formula  symmetry  measured  functional  result
Hf3GeO8  P1  -  r2SCAN, of the electrons alone, at long wavelengths  index of refraction 2.110; birefringence 0.080
Ca5In2Sb6  Pbam  -  r2SCAN, of the electrons alone, at long wavelengths  index of refraction 3.566; birefringence 0.345
Na2PdSe2  Cmc21  -  r2SCAN, of the electrons alone, at long wavelengths  index of refraction 2.698
NaMgF3  Pm-3m  NaMgF3 (neighborite, Pnma): refractive index 1.364 (at 589 nm, mean index), size of the birefringence 0.003 (at 589 nm)  r2SCAN, of the electrons alone, at long wavelengths  index of refraction 1.368; birefringence 0.000
LiSr(CO3)F  P-6  -  r2SCAN, of the electrons alone, at long wavelengths  index of refraction 1.586; birefringence 0.109
3C-GeC  -  -  r2SCAN, of the electrons alone  index of refraction 2.747; birefringence 0.000
Bi4Re2O13  P21  -  r2SCAN, of the electrons alone, at long wavelengths  index of refraction 2.035; birefringence 0.053
NiRuP4  P21  -  r2SCAN, of the electrons alone, at long wavelengths  index of refraction 5.359; birefringence 0.459
double perovskite Ba2ScNbO6  Fm-3m  -  r2SCAN, of the electrons alone, at long wavelengths  index of refraction 2.181; birefringence 0.000
Nd2TiO2Se3  Cmcm  -  r2SCAN, of the electrons alone, at long wavelengths  index of refraction 3.009; birefringence 0.660
RbBr3  I4/mcm  -  r2SCAN, of the electrons alone, at long wavelengths  index of refraction 2.037; birefringence 0.737
HgSiO2  Fd-3m  -  r2SCAN, of the electrons alone, at long wavelengths  index of refraction 2.317; birefringence 0.000
NaBiF6  R-3  -  r2SCAN, of the electrons alone, at long wavelengths  index of refraction 1.442; birefringence 0.011
Li3NbO4  P6_3mc  -  r2SCAN, of the electrons alone, at long wavelengths  index of refraction 1.743; birefringence 0.071
LuHfO3F  P2_1  -  r2SCAN, of the electrons alone, at long wavelengths  index of refraction 1.970; birefringence 0.107
CsLuS2  P63/mmc  -  r2SCAN, of the electrons alone, at long wavelengths  index of refraction 2.171; birefringence 0.118
Sr7ClF13  P3  -  r2SCAN, of the electrons alone, at long wavelengths  index of refraction 1.534; birefringence 0.001
Ba3(AsO4)2  R-3m  -  r2SCAN, of the electrons alone, at long wavelengths  index of refraction 1.813; birefringence 0.018
Li2CaHfF8  I-4  -  r2SCAN, of the electrons alone  index of refraction 1.496; birefringence 0.022
Pb2CuIn3Se7  Cm  -  r2SCAN, of the electrons alone, at long wavelengths  index of refraction 3.496; birefringence 0.287
Li3AlF6  R-3  Li3AlF6 (Pna21): refractive index 1.3714  PBEsol, of the electrons alone, at long wavelengths  index of refraction 1.425; birefringence 0.009
Rb2OsRe2O12  I4_1/a  -  r2SCAN, of the electrons alone, at long wavelengths  index of refraction 1.563; birefringence 0.042
BaTeF6  Fdd2  -  r2SCAN, of the electrons alone, at long wavelengths  index of refraction 1.562; birefringence 0.024
Tl2Sr(SeO4)2  R-3m  -  r2SCAN, of the electrons alone, at long wavelengths  index of refraction 1.872; birefringence 0.036